Sn₈IrCa₂ [P4/mmm] by DFT-r2SCAN -> absolute value of the nuclear quadrupole coupling constant of iridium 101 MHz, highest NQR transition frequency for Ir 50.6 MHz
Sn₃PtMg₄ [P4/mmm] by DFT-r2SCAN -> Vzz at the Pt nucleus 7.40 ×10²¹ V/m², platinum electric field gradient (EFG) asymmetry parameter 0.00
Au₂Pd₃Mg₂ [C2/m], Au-197 Mossbauer data by DFT-r2SCAN -> ΔEQ(Au) 1.20 mm/s, Vzz at the Au nucleus 11.3 ×10²¹ V/m², gold electric field gradient (EFG) asymmetry parameter 0.06
NiLiCs₂Cl₆ [P-3m1] by DFT-r2SCAN -> spin wave stiffness D 180 meV Å², exchange stiffness 0.28 pJ/m
ScPdAu [I4mm], 197Au Mössbauer spectrum by DFT-r2SCAN -> ΔEQ(Au) -1.91 mm/s, Vzz at the Au nucleus -18.0 ×10²¹ V/m², gold electric field gradient (EFG) asymmetry parameter 0.00
AlMnRh₂ [Fm-3m] by r2SCAN + SOC -> orbital moment μL of Mn with magnetisation parallel to [1 1 −1] 0.019 Bohr magnetons, orbital moment μL of Mn with magnetisation parallel to [1 −1 0] 0.021 Bohr magnetons
AuPtNb₂ [I4/mmm], Au-197 Mossbauer data by DFT-r2SCAN -> ΔEQ(Au) -1.40 mm/s, Vzz at the Au nucleus -13.2 ×10²¹ V/m², gold electric field gradient (EFG) asymmetry parameter 0.00
PtRhSc₂ [P4/mmm] by DFT-r2SCAN -> Vzz at the Pt nucleus 2.05 ×10²¹ V/m², platinum electric field gradient (EFG) asymmetry parameter 0.00
ZnMnBaP [P4/nmm] by r2SCAN + SOC -> MAE/V 0.19 MJ/m³, magneto-crystalline anisotropy energy E_MCA 0.11 meV per magnetic atom
BiGaSr₃ [C2/m] by r2SCAN+rVV10 -> N(EF) 0.25 per eV per atom
Ni2Ir [C2/m], 193Ir Mössbauer spectrum by DFT-r2SCAN -> ΔEQ(Ir) -0.43 mm/s, Vzz at the Ir nucleus -2.70 ×10²¹ V/m², iridium electric field gradient (EFG) asymmetry parameter 0.47
rock-salt TbTe (100)/tetragonal K₂MgH₄ (001) contact by r2SCAN+rVV10 with HSE06 band edges (remark: this method failed a lab check: a barrier's change between two metals on one substrate; 4f levels left out) -> n-type SBH 0.74 eV